Simulation summary

compound & symmetry & case & functional & remark & result \\
\hline
B27 TiSi & - & - & PET-OMat-S (machine-learned potential) & - & wavenumber of the lowest-lying optical phonon at the Brillouin zone centre (negative if imaginary) 167.9 cm⁻¹ \\
RhCo & Pm3̄m & - & DFT-PBEsol & - & total magnetic moment per atom 1.6 μB/atom \\
MgBi & P6̄m2 & (0001) plane strained biaxially by -2% & RPBE & - & calculated energy band gap 0.0 eV \\
InScAl2N4 & Pmm2 & - & PET-MAD-S 1.6 (machine-learned potential) & - & volume 12 Å^3/atom \\
InGaPAs & P3m1 & - & SevenNet-l3i5 (machine-learned potential) & - & E_form -0.3 eV/atom \\
NbWO₄ & Cmmm & under biaxial strain of -2.4% in the (100) plane, other dimensions fixed & DFT (LDA) & - & density of electronic states g(E) within roughly 0.2 eV on either side of the Fermi level 0.439 states/eV per atom; elastic strain energy 32.99 meV atom⁻¹; average in-plane stress (σxx + σyy)/2 (tensile > 0) -20.50 GPa \\
ordered InP₀.₅Sb₀.₅ & P3m1 & (101̄0) plane strained biaxially by -3.6% & DFT-PBE & - & density of electronic states g(E) within roughly 0.2 eV on either side of the Fermi level 0.052 states/eV per atom \\
Sr3PbF8 & Pm-3m & - & DFT-PBE & without LO-TO splitting & highest phonon wavenumber at q = 0 (without LO–TO splitting) 339 cm⁻¹ \\
Nb₆CN₂ & P3̄m1 & - & MACE-MPA-0 (machine-learned potential) & - & volume 14 Å^3/atom \\
W₂MoS₆ & P3m1 & - & r2SCAN+rVV10 & - & unit-cell edge length a 3.173 Å; lattice parameter c 18.68 Å; ρ 6.688 g cm⁻³; average nearest-neighbor distance 2.406 Å \\
NbTiO₄ & P4/mmm & uniaxially strained by -0.8% along [001] & DFT (LDA) & - & density of electronic states g(E) within roughly 0.2 eV on either side of the Fermi level 0.707 states/eV per atom; spin polarisation near the Fermi level 65.27 %; largest local spin magnetic moment μ_spin 0.435 μ_B \\
MoVS₂Se₂ & P3m1 & (0001) plane strained biaxially by +2.4% & PBE+D3(BJ) & - & largest local spin magnetic moment μ_spin 0.750 μ_B; elastic strain energy 14.02 meV atom⁻¹; average in-plane stress (σxx + σyy)/2 (tensile > 0) 5.031 GPa \\